GGA-PBEsol run on CsCl-type TlMg finished: logarithmic mean energy of the phonons that couple, with spin-orbit coupling = 5.7 meV, London penetration depth without defects, with spin-orbit coupling = 32 nm, coherence length without defects, with spin-orbit coupling = 480 nm, spread of the superconducting gap over the Fermi surface, with spin-orbit coupling = 26 %, product of λ and the phonons' mean square energy, with spin-orbit coupling = 67 meV²
GGA-PBEsol run on tetragonal Ir₂ThGe₂ (P4/nmm, tetragonal) finished: logarithmic mean energy of the phonons that couple, with spin-orbit coupling = 11.3 meV, London penetration depth without defects, with spin-orbit coupling = 81 nm, coherence length without defects, with spin-orbit coupling = 235 nm, spread of the superconducting gap over the Fermi surface, with spin-orbit coupling = 32 %, product of λ and the phonons' mean square energy, with spin-orbit coupling = 112 meV²